DFT results

low-density amorphous SiO<sub>2</sub>, reaction Si-O + H2O → Si-OH + H-O of one molecule with one Si-O bond, attack on Si bonded to 4 O, cleaving one typical 1.63 Å bond to O that bridges 2 Si at 136° / PBE0-D3(BJ) on r2SCAN+rVV10 geometries (remark: barely checked against measurements; the glass is a bond-switching model; probably about 0.2 eV too low, to judge by coupled cluster on molecules) / transition-state energy (relative to the free gas and the empty glass) 1.38 eV / activation barrier (from the molecule's lowest state beside the bond) 1.43 eV
bare (0001) face of ruthenium, reaction Ru(tmm)(CO)3 → C7H5O3Ru* + H* (by C-H scission; Ru(tmm)(CO)3 = tricarbonyl(trimethylenemethane)ruthenium) at a full inhibitor layer of pivalic acid (bound by tBuCOOH → C5H9O2* + ½ H2; 3.8 per nm²), supercell area of 1.57 nm² / optB88-vdW//r2SCAN+rVV10 (remark: not checked against measurements; the inhibitors move aside, over an unknown barrier; the top may be a constrained point on the way into the layer) / transition-state energy (relative to the separated reactants) 1.14 eV / shift of the transition-state energy by the inhibitor (inhibited less uninhibited surface, each at its best site) 3.86 eV
bare (110) face of tungsten, reaction [C2H6N]* + HfCp(OMe)3 → OMe* + [C2H6N]Hf(C5H5)(OMe)2 (HfCp(OMe)3 = (cyclopentadienyl)trimethoxohafnium) at a full inhibitor layer of bis(dimethylamino)dimethylsilane (bound by SiMe2(NMe2)2 → SiC4H12N* + C2H6N*; 1.3 per nm²), supercell area of 1.48 nm² / rev-vdW-DF2//r2SCAN+rVV10 (remark: not checked against measurements; a structure isn't fully relaxed; from a constrained structure, not a true saddle) / transition-state energy (relative to the separated reactants) 1.31 eV / activation barrier (from the adsorbed state) 1.84 eV